{"compound": "CaBa2H6", "space_group": "P-3m1, #164", "method": "r²SCAN", "heat of formation [eV per atom]": -0.60}